First-principles data

[DFT (r2SCAN)] NiSi2 [Fm-3m], Os substitutional on Si (Os_Si) (remark: not checked against measurements): dissolution energy of Os with elemental bulk Os and Si as reference states = 0.34 eV
[r2SCAN on r2SCAN+rVV10 geometries] amorphous TiSi2O6 network, one Ne atom, lowest-energy site in one cell, centered 3.02 Å from the nearest atom of the pristine glass, shortest contact Ne–O 3.02 Å (remark: not checked against measurements; a learned potential made the glass): solution energy E_sol (gas-phase reference, negative = bound) = -0.07 eV
[rev-vdW-DF2 on r2SCAN+rVV10 geometries] amorphous SnO2 network, one H2O molecule, lowest-energy site in one cell, centered 2.3 Å from the nearest atom of the pristine glass, shortest contact H–O 1.38 Å (remark: not checked against measurements; a learned potential made the glass; for the intact gas, which may also react with the glass): solution energy E_sol (gas-phase reference, negative = bound) = -0.88 eV
[DD-PBE0 on r2SCAN geometries] interstitial Ni in amorphous Y2O3, net charge 0, mean of per-cell minimum-energy sites (remark: not checked against measurements; a learned potential made the glass; an electronic state is unsure; the glass settled further in some cells): solution energy relative to a free Ni atom = -2.27 eV
[PBEsol on r2SCAN geometries] Si2Ta [P6222], Ga substitutional on Si (Ga_Si), Δμi ≤ 0 and vacancy E_f ≥ 0 as the only bounds on the rich limits, no limits from other compounds (remark: not checked against measurements): solution energy of Ga under Ta-rich conditions, relative to bulk Ga = -0.42 eV, solution energy of Ga under Si-rich conditions, relative to bulk Ga = 0.45 eV
[HSE06 on r2SCAN geometries] interstitial Ir in amorphous La2O3, net charge -1, Fermi energy at midgap, cell average over ground-state sites (remark: not checked against measurements; a learned potential made the glass; charge or spin leaves the guest in some cells; an electronic state is unsure; the glass settled further in some cells): solution energy relative to a free Ir atom = -3.51 eV
[RPBE on r2SCAN geometries] IrSi [Pnma], interstitial Cd (remark: not checked against measurements; it pushes an atom of Ir off its site): dissolution energy of Cd, referenced to bulk Cd = 3.35 eV
[PBEsol on r2SCAN geometries] AlIr [Pm-3m], Ti substitutional on Ir (Ti_Ir) (remark: not checked against measurements): dissolution energy of Ti with elemental bulk Ti and Ir as reference states = 1.45 eV